Calculated properties

| compound | symmetry | case | method | remark | substitution energy [eV] |
|---|---|---|---|---|---|
| Au1 Ca1 P1 | P6_3/mmc, no. 194 | substitutional silicon on the phosphorus site (Si(P)), 1 out of 8 | rVV10 | doubtful: it includes the strain energy of another functional's geometry | 0.7 |
| Co3 Ti1 | C2/m, no. 12 | substitutional tantalum on the titanium site (Ta(Ti)) (site 1 of 2), 1 out of 9 | GGA-PBEsol | - | 0.1 |
| Pt1 Se1 Te1 | C2/m, no. 12 | substitutional antimony on the tellurium site (Sb(Te)), 1 out of 12 | r²SCAN | doubtful: it includes the strain energy of another functional's geometry | -0.1 |
| Ir4Cu3O12 | Im-3 | Sn substituting for Cu, 1 in 6 | HSE | - | -2.3 |
| Hf3Sn2S3Se7 | P3m1 | Cl substituting for S (site 2 of 3), 1 in 9 | PET-OMat-S (machine-learned potential) | doubtful: it includes the strain energy of another functional's geometry | -0.2 |
| Bi2 Pd3 S2 | C2/m, no. 12 | substitutional nickel on the palladium site (Ni(Pd)) (site 2 of 3), 1 out of 12 | PET-OMat-S (machine-learned potential) | - | 0.2 |
| CaCu3Se3 | R-3 | Mg substituting for Ca, 1 in 4 | r²SCAN | - | 2.0 |
| Ti3AlB4 | Pmmm | Cd substituting for Al, 1 in 4 | DFT-LDA | doubtful: it includes the strain energy of another functional's geometry | 0.9 |
| Au1 Ir2 Te4 | Fd-3m, no. 227 | substitutional iodine on the tellurium site (I(Te)), 1 out of 32 | PET-OMAD-S (machine-learned potential) | - | 0.2 |
| Al1 Fe4 Si2 V1 | R-3m, no. 166 | substitutional zirconium on the vanadium site (Zr(V)), 1 out of 4 | DFT-LDA | doubtful: it includes the strain energy of another functional's geometry | 1.0 |
| ZnAl2Te4 | I-4 | Pb substituting for Al (site 2 of 2), 1 in 10 | GGA-PBEsol | - | 1.4 |
| Al8 Ge1 | I4/mmm, no. 139 | substitutional gallium on the aluminum site (Ga(Al)) (next to 11 Al and 1 Ge), 1 out of 24 | GGA-PBEsol | - | 0.0 |
| Y5Si3 | P63/mcm | Nb substituting for Si, 1 in 12 | PET-OMAD-S (machine-learned potential) | - | 3.4 |
| Au13Cu2 | P-1 | Zn substituting for Au (site 6 of 7), 1 in 26 | DFT-LDA | doubtful: it includes the strain energy of another functional's geometry | -0.6 |
| La1 Ni1 Sb1 | P6_3/mmc, no. 194 | substitutional lead on the antimony site (Pb(Sb)), 1 out of 8 | r²SCAN+SOC | - | 1.5 |
| Li2MgGeTe4 | I-4 | Br substituting for Te, 1 in 16 | HSE | - | -0.5 |
| Al6 Ni1 Ru5 | P4/mmm, no. 123 | substitutional manganese on the ruthenium site (Mn(Ru)) (site 3 of 3), 1 out of 20 | r²SCAN+rVV10 | - | 0.4 |
| ordered Zr0.5Ti0.5Te2 | P2/m, no. 10 | substitutional antimony on the zirconium site (Sb(Zr)), 1 out of 4 | rVV10 | - | 2.6 |
| NbN (niobium nitride) | P-62m, no. 189 | substitutional titanium on the niobium site (Ti(Nb)) (3-fold site), 1 out of 18 | MACE-MPA-0 (machine-learned potential) | - | -1.1 |
| HfTa3C4 | I4/mmm | V substituting for Ta (site 1 of 2), 1 in 12 | HSE | doubtful: it includes the strain energy of another functional's geometry | 0.9 |
| Ba2Cu6P3 | P-62m | Ca substituting for Ba, 1 in 6 | PET-MAD-S 1.6 (machine-learned potential) | - | 0.7 |
| Cs1 I6 Rb2 Y1 | R3, no. 146 | substitutional selenium on the iodine site (Se(I)) (site 1 of 2), 1 out of 18 | MS-B86bl | doubtful: it includes the strain energy of another functional's geometry | 1.8 |
| Hf2 Sc1 Ti1 Zr4 | P4/mmm, no. 123 | substitutional lead on the titanium site (Pb(Ti)), 1 out of 4 | MACE-MPA-0 (machine-learned potential) | - | -0.7 |
| As1 In6 P5 | Pmm2, no. 25 | substitutional ruthenium on the indium site (Ru(In)) (site 4 of 4), 1 out of 12 | HSE | doubtful: it includes the strain energy of another functional's geometry | 1.8 |
| Mg2SiO4 (magnesium orthosilicate) | Fd-3m, no. 227 | substitutional tellurium on the magnesium site (Te(Mg)), 1 out of 8 | GGA-PBEsol | - | 7.7 |
| Au1 Ba1 Ge2 Pd1 | Cmme, no. 67 | substitutional strontium on the barium site (Sr(Ba)), 1 out of 6 | rev-vdW-DF2 | doubtful: it includes the strain energy of another functional's geometry | 0.0 |
| MgV2P2O10 | C2/m | Cr substituting for V, 1 in 6 | r²SCAN | - | 2.1 |
| zircon lutetium orthovanadate | - | substitutional palladium on the vanadium site (Pd(V)), 1 out of 6 | r²SCAN | - | 11.2 |
| Ag1 Bi1 S4 Sn1 | Imma, no. 74 | substitutional antimony on the tin site (Sb(Sn)), 1 out of 4 | SCAN+rVV10 | doubtful: it includes the strain energy of another functional's geometry | 1.0 |
| Hf1 O8 Si1 Ti2 | Cmm2, no. 35 | substitutional bismuth on the titanium site (Bi(Ti)) (site 2 of 2), 1 out of 4 | GGA-PBEsol | - | 7.5 |
| Pd5 Si1 Y1 | P4/mmm, no. 123 | substitutional copper on the palladium site (Cu(Pd)) (12-fold site), 1 out of 20 | PET-OMat-S (machine-learned potential) | - | 1.0 |
| VPd3Te8 | C2/m | Br substituting for Te (site 1 of 3), 1 in 24 | MACE-MPA-0 (machine-learned potential) | not the ground state | -0.3 |